Simulation summary

Formula, Symmetry, System, Theory, Result
KPbIrH₆, No. 156, -, DFT-PBEsol, lowest optical phonon at the zone centre (negative if imaginary) 61.65 cm⁻¹; mean electronic relative permittivity 5.721; long-wavelength refractive index (mean over directions) 2.392; birefringence (extraordinary less ordinary index) -0.548
In2Ga2PAs3, R3m, -, DFT-PBEsol, lowest optical phonon at the zone centre (negative if imaginary) 37.37 cm⁻¹
Pt₄TiGa₃Ge₄, No. 215, -, DFT-PBEsol, lowest optical phonon at the zone centre (negative if imaginary) 79.04 cm⁻¹
Ca2ZnNAs, P21/m, -, DFT-r2SCAN, lowest optical phonon at the zone centre (negative if imaginary) 72.28 cm⁻¹; mean lattice thermal conductivity at 300 K 4.131 W/(m K); mean lattice thermal conductivity at 300 K with a single isotope of each element 4.178 W/(m K)
In₂AlGaS₄, No. 8, -, DFT-r2SCAN, lowest optical phonon at the zone centre (negative if imaginary) 34.75 cm⁻¹; mean electronic relative permittivity 7.756; long-wavelength refractive index (mean over directions) 2.785
Au₂MgZnAs₂, No. 115, -, DFT-HSE06, lowest optical phonon at the zone centre (negative if imaginary) -47.44 cm⁻¹
Rh₄Ni₂AlIn₅, No. 139, constrained to the Co₄Ni₂AlIn₅ lattice, DFT-r2SCAN, lowest optical phonon at the zone centre (negative if imaginary) 96.84 cm⁻¹
LiTiTe2, P-3m1, on the lattice of LiScTe2, MACE-MPA-0 (machine-learned potential), lowest optical phonon at the zone centre (negative if imaginary) 84.96 cm⁻¹
RbLi₂F₃, No. 139, -, DFT-HSE06, lowest optical phonon at the zone centre (negative if imaginary) 99.81 cm⁻¹
ScAlTa2O8, Imm2, -, MACE-MPA-0 (machine-learned potential), lowest optical phonon at the zone centre (negative if imaginary) 91.18 cm⁻¹
Cu₂SnS₃, No. 44, pressure: 3 GPa, PET-OMAD-S (machine-learned potential), lowest optical phonon at the zone centre (negative if imaginary) 56.54 cm⁻¹
MgCu₂SiOTe₃, No. 8, -, MACE-MPA-0 (machine-learned potential), lowest optical phonon at the zone centre (negative if imaginary) 37.13 cm⁻¹